DFT results

formula	symmetry	case	theory	remark	result
one bismuth atom on free-standing monolayer 1H-MoS2 with oxygen in place of one sulfur of the upper face	-	-	r2SCAN+rVV10	not checked against measurements; assumes that the spin changes freely	activation energy for passing through the sheet from above, starting from the landing site 7.51 eV; penetration barrier from below, relative to the landing site 7.35 eV
Ni/Ag(111) (single adatom)	-	-	PBEsol	the same calculation in r2SCAN+rVV10 missed its lab check on metal adatoms	E_b of the adatom relative to the free atom (negative = bound) -3.066 eV
bare RuAl(110)	-	surface Al atom (bonded to 6 Ru and 4 Al, and to Ta of the adsorbate; level with the adsorbate-free surface's top heavy atom; one of 2 alike) beside reacted TaCl5 (split into Cl4Ta (on Al and Ru) and Cl (on Al and Ru)), coverage 1.00 per nm²	RPBE ΔSCF on r2SCAN+rVV10 geometries	its lab check passed, but had no case like this; its calibration, in a metal, may not carry over; other products may be lower	Al 2p3/2 BE (vs. E_F, one-point calibration to experiment) 71.99 eV
bare W(110) surface	-	reaction [C5H14NSi]* + HfI4 → I* + [C5H14NSi]HfI3* at a full inhibitor layer of (dimethylamino)trimethylsilane (bound by SiMe3(NMe2) → SiC5H14N* + ½ H2; 2.0 per nm²), slab cell with a surface area of 1.48 nm²	rev-vdW-DF2//r2SCAN+rVV10	not checked against measurements; the top may be a constrained point on the way into the layer	E_TS relative to the separated reactants 0.78 eV; activation energy E_a referenced to the adsorbed state 1.19 eV
the gas-phase dissociation SiH2FBr → SiHFBr + H	-	-	ωB97M-V//ωB97X-D3(BJ)	not checked against measurements	D_0 3.95 eV
hydroxylated m-HfO2(-111) with terminal and bridging OH coverages of 2.3 and 2.3 nm⁻²	-	Hf atom (in Cl3Hf; bonded to 3 Cl, and to 3 O of the surface) of reacted HfCl4 (split into Cl3Hf (on Hf and O) and Cl (on Hf)), adsorbed at an areal density of 0.76/nm²	r2SCAN ΔSCF on r2SCAN+rVV10 geometries	its lab check passed, but had no case like this; other products may be lower; less sure for a transition metal in a compound	E_B(Hf 4f7/2) − E_B(substrate Hf 4f7/2) 0.59 eV; Hf 4f7/2 initial-state shift vs. the substrate line 0.53 eV; Hf 4f7/2 final-state shift vs. the substrate line 0.06 eV
HfIr3	Pm-3m	-	PBEsol + Boltzmann transport	the same calculation in r2SCAN missed its lab check	electron mean free path λ at 295 K, from the ρλ product and the phonon-limited resistivity 7.36 nm; λ_e (current-weighted, T = 295 K) 9.66 nm
hexagonal titanium aluminum carbide 312	P63/mmc	(10-11) surface orientation, [-12-10] transport direction, no grain boundaries, purely diffuse surface scattering	r2SCAN + a Boltzmann size-effect model	not checked against measurements; its bulk resistivity comes from a calculation that missed its lab check	ρ_film (5 nm, 295 K) 30.0 μΩ-cm; ρ_film (10 nm, 295 K) 21.2 μΩ-cm; ρ_film (20 nm, 295 K) 16.4 μΩ-cm
SiHI3(ads) → SiI3(ads) + H(ads) on NiSi(111) with mixed Ni/Si termination	-	-	r2SCAN+rVV10//rev-vdW-DF2	the same calculation in rev-vdW-DF2 missed its lab check; further bonds break past the saddle	E_TS − E_IS, with the adsorbed reactant as initial state 0.09 eV; saddle-point energy with respect to the gaseous reactant -0.73 eV
amorphous Si3N4 film surface with NH2 and NH site densities of 4.3 and 4.3 nm⁻², respectively	-	H2 adsorbed on a full inhibitor layer of HCOOH (bound by HCOOH + NH2* → CHO2* + NH3; 4.3 per nm²), slab cell with a surface area of 1.16 nm²	ωB97M-V//r2SCAN+rVV10	r2SCAN+rVV10 missed its lab check on layers' densities and losses; one patch of a glass that a learned potential made; the slab has a lower form	molecular adsorption energy (negative if bound) -0.13 eV
CH3N(CH3)CH2C(ads) → CH3N(CH3)CHC(ads) + H(ads) on NiAl(110) with mixed Al/Ni termination	-	-	harmonic transition-state theory on optB88-vdW//rev-vdW-DF2	the same calculation in rev-vdW-DF2 missed its lab check on barriers	base-10 logarithm of the forward reaction rate constant in s⁻¹ at 200 °C 5.3; base-10 logarithm of the forward reaction rate constant in s⁻¹ at 300 °C 6.6; base-10 logarithm of the forward reaction rate constant in s⁻¹ at 400 °C 7.6; log10 of the site-normalized backward rate constant in s⁻¹ at unit coverages, 300 °C 6.2
an O vacancy with added N near the interface of amorphous Al2O3 on amorphous InGaZn4O7	-	1.0 Å into the amorphous InGaZn4O7 from interface 1	HSE06	one site in one model; a lower structure may be missing; not checked against measurements	binding energy of N relative to a free N atom (positive if bound), Fermi level at the CBM of amorphous InGaZn4O7 5.85 eV